Calculated properties

| crystal | space group | system | theory | remark | result | measured |
|---|---|---|---|---|---|---|
| In3CuSe5 | #1 | - | DFT (r2SCAN) | - | ρ 5.41 g/cc; E_compound − E_competing phases 5 meV/atom; cohesive energy 3.27 eV per atom | - |
| ordered La4Sn0.25Si2.75 | #81 | (121) slab | DFT (r2SCAN) | - | E_surf 1.0 J/m2 | - |
| MnScGe2 | #55 | - | DFT (r2SCAN) | - | shear modulus G 69 GPa; Young's modulus E 163 GPa | - |
| ScAl26P27 | F-43m | (331) surface | DFT (r2SCAN) | may be polar | E_surf 1.3 J/m2 | - |
| TiZn4 | R-3m | - | r2SCAN+rVV10 | - | bulk modulus B 105 GPa | - |
| Bi2SrO6 | #162 | - | hybrid DFT (HSE06) | - | calculated smallest direct gap 2.91 eV; calculated band gap with SOC 2.81 eV | optical gap 2.0 eV (diffuse reflectance) |
| WCo7 | P-6m2 | interstitial Fe | DFT (r2SCAN) | with one Co atom pushed out of its site, with the framework broken | binding energy of a single interstitial Fe atom -2.65 eV | - |
| Nb4NiSe8 | #194 | - | DFT (r2SCAN) | - | bulk modulus B 68 GPa | - |
| HfLa2O5 | #62 | - | hybrid DFT (HSE06) | - | calculated E_gap 5.6 eV | - |
| Mo11Hf6PtO48 | #8 | - | r2SCAN+rVV10 | - | shear modulus G 23 GPa; Young's modulus E 57 GPa | - |
| AgBS2 | I-42d | Zn on B's site | the study of a defect (r2SCAN, against HSE06's band edges) | - | E_form (mid-gap Fermi level, growth conditions favoring the defect) -0.11 eV | - |
| ordered Mg0.75Cd0.25Te0.9375Se0.0625 | #160 | - | HSEsol | - | magnetization M 0.0 μB per atom | - |